Calculated properties

r²SCAN with HSE06 band edges run on 3C-SiC (F-43m), Bi on Si's site (remark: a further charge may be stable; this method missed its lab check) finished: maximum stable charge state = 1 e, minimum stable charge q_min = 0.00 e
r²SCAN with HSE06 band edges run on wurtzite GaN (P6_3mc, No. 186), substitutional nickel on the gallium site (remark: a further charge may be stable; this method missed its lab check) finished: maximum stable charge state = 0.00 e, minimum stable charge q_min = -1 e
DFT-HSE06 run on baddeleyite (O2Zr), substitutional gallium on the zirconium site (remark: not checked against measurements) finished: maximum stable charge state = 1 e, minimum stable charge q_min = -1 e
r²SCAN with HSE06 band edges run on HfZrO4 (Cmmm), Er on Hf's site (remark: a further charge may be stable; this method missed its lab check) finished: maximum stable charge state = 0.00 e, minimum stable charge q_min = -1 e
DFT-HSE06 run on hexagonal CdS, substitutional ruthenium on the cadmium site finished: maximum stable charge state = 2 e, minimum stable charge q_min = 0.00 e
r²SCAN+rVV10 with HSE06 band edges run on h-BN, interstitial lithium atom (remark: a lower state may be missing; a further charge may be stable) finished: maximum stable charge state = 1 e, minimum stable charge q_min = 0.00 e
r²SCAN with HSE06 band edges run on alpha-quartz GeO2, interstitial titanium atom (remark: a lower state may be missing; a further charge may be stable) finished: maximum stable charge state = 4 e, minimum stable charge q_min = 0.00 e
DFT-HSE06 run on monoclinic As2Te3, substitutional fluorine on the tellurium site, 4i Wyckoff site, 3 As neighbours, mean distance 2.82 Å (remark: this method missed its lab check) finished: maximum stable charge state = 1 e, minimum stable charge q_min = -1 e
r²SCAN with HSE06 band edges run on O6Pb2TiZr (R3m, No. 160), interstitial sodium atom (remark: a lower state may be missing; a further charge may be stable) finished: maximum stable charge state = 1 e, minimum stable charge q_min = 0.00 e
r²SCAN with HSE06 band edges run on B4 OZn, substitutional gold on the zinc site (remark: this method missed its lab check) finished: maximum stable charge state = 1 e, minimum stable charge q_min = -1 e
DD-RSH-CAM run on 2H-MoS2 (P63/mmc), interstitial Al (remark: a further charge may be stable; a charge may not be stable; a lower state may be missing; this method missed its lab check) finished: maximum stable charge state = 3 e
r²SCAN with HSE06 band edges run on Al7N8Sc (Cm, No. 8), substitutional lanthanum on the scandium site, chemically ordered alloy finished: maximum stable charge state = 1 e, minimum stable charge q_min = 0.00 e
DD-RSH-CAM run on Al7GaN8 (Cm, No. 8), substitutional silicon on the aluminum site, chemically ordered alloy, 4b site, 4 N neighbors, mean bond length 1.89 Å (remark: a further charge may be stable; this method missed its lab check) finished: maximum stable charge state = 1 e, minimum stable charge q_min = 0.00 e
DFT-HSE06 run on tetragonal BaTiO3 (P4mm), interstitial Ni (remark: the perfect host is probably unstable at 0 K; a lower state may be missing; a further charge may be stable; this method missed its lab check) finished: maximum stable charge state = 3 e, minimum stable charge q_min = 0.00 e
r²SCAN with HSE06 band edges run on anatase TiO2 (I41/amd), Sb on Ti's site (remark: this method missed its lab check) finished: maximum stable charge state = 1 e, minimum stable charge q_min = 0.00 e
r²SCAN with HSE06 band edges run on zinc-blende ZnSe (F-43m), Ta on Zn's site (remark: a further charge may be stable) finished: maximum stable charge state = 3 e, minimum stable charge q_min = 0.00 e
DFT-HSE06 run on hexagonal CdSe, substitutional chromium on the cadmium site (remark: this method missed its lab check) finished: maximum stable charge state = 1 e, minimum stable charge q_min = 0.00 e
r²SCAN with HSE06 band edges run on cubic AlAs, interstitial tantalum atom (remark: a lower state may be missing) finished: maximum stable charge state = 2 e, minimum stable charge q_min = 0.00 e
dielectric-dependent range-separated hybrid r²SCAN run on C atom at an interstitial site inside a suspended 1T-SnS2 monolayer (remark: a charge is only barely stable) finished: highest stable charge state = 2 e, most negative thermodynamically stable charge = -2 e
r²SCAN with HSE06 band edges run on Al7InN8 (Cm, No. 8), substitutional bismuth on the indium site, chemically ordered alloy finished: maximum stable charge state = 2 e, minimum stable charge q_min = 0.00 e
DFT-HSE06 run on beta-N4Si3, substitutional platinum on the silicon site finished: maximum stable charge state = 1 e, minimum stable charge q_min = -4 e
DFT-HSE06 run on sapphire (Al2O3), substitutional lead on the aluminum site (remark: this method missed its lab check) finished: maximum stable charge state = 1 e, minimum stable charge q_min = -1 e
DD-RSH-CAM run on alpha-Ga2O3 (R-3c), As on Ga's site (remark: a further charge may be stable) finished: maximum stable charge state = 2 e, minimum stable charge q_min = 0.00 e
r²SCAN with HSE06 band edges run on GaInO4Zn (R3m, No. 160), interstitial manganese atom (remark: a lower state may be missing; the guest may have taken a host atom's site; a further charge may be stable) finished: maximum stable charge state = 4 e
r²SCAN with HSE06 band edges run on zinc-blende GeSi (F-43m), interstitial Na (remark: a lower state may be missing) finished: maximum stable charge state = 1 e, minimum stable charge q_min = 0.00 e